Zn2NBr (Pna21), (100) surface, 6.2 Å film / PBEsol / electron affinity χ: 3.60 eV
SnPt2Se6 (P-31m), sheet, 1 layer / optB88-vdW / electron affinity χ: 4.47 eV
CuHgIS (Pna2_1, No. 33), (010) slab, thickness t = 8.3 Å / GAM / electron affinity χ: 4.10 eV
CoPS (P2_1/c, No. 14), (001) slab, thickness t = 13.3 Å / HISS / electron affinity χ: 4.63 eV
MgTe (Pmmn, No. 59), (010) slab, thickness t = 14.0 Å / LDA / electron affinity χ: 3.65 eV
Cl6Cs2FeLi (Fm-3m, No. 225), (110) slab, thickness t = 7.1 Å / r²SCAN (remark: not the ground state) / electron affinity χ: 5.23 eV
AgZn2BO4 (I-42m), (100) surface, 7.1 Å film / HLE17 / electron affinity χ: 6.29 eV
CuOSeY (P4/nmm, No. 129), (100) slab, thickness t = 7.7 Å / HISS / electron affinity χ: 2.18 eV
CdI2-type Br2Co, 2D sheet, 4 monolayers / r2SCAN+rVV10 / electron affinity χ: 5.16 eV
YScO3 (Pnma), (001) surface, 8.1 Å film / LDA / electron affinity χ: 2.74 eV
Ba2O6SeSr (Fm-3m, No. 225), (110) slab, thickness t = 5.9 Å / BLYP / electron affinity χ: 1.73 eV
AgI5Na4 (R-3m, No. 166), (11-20) slab, thickness t = 4.5 Å / LDA / electron affinity χ: 2.37 eV
Ge5S2Se2Te (Cm), (010) surface, 3.9 Å film / rev-vdW-DF2 / electron affinity χ: 3.72 eV
KNa2P, (110)-oriented film, thickness: approx. 8 Å, indexing: ordered cell, substitution: Li for outermost Na / HSE06 / electron affinity χ: 2.62 eV
HgSnSe (P3m1), (11-20) surface, 4.1 Å film / r²SCAN / electron affinity χ: 3.63 eV
I3K2Na (Immm, No. 71), (100) slab, thickness t = 4.8 Å / SCAN+rVV10 / electron affinity χ: 1.61 eV